Computed values

Task: estimate the DFT-r2SCAN result for orthorhombic intermetallic TiAuZnAl (Pmmm).
Answer: Ti 3d PDOS per atom integrated over occupied states 3.1, titanium 3d band centre (filled states only, Fermi level at zero) -1.47 eV, Au 5d PDOS per atom integrated over occupied states 9.6, gold 5d band centre (filled states only, Fermi level at zero) -5.38 eV, Zn 3d PDOS per atom integrated over occupied states 9.9 and zinc 3d band centre (filled states only, Fermi level at zero) -7.39 eV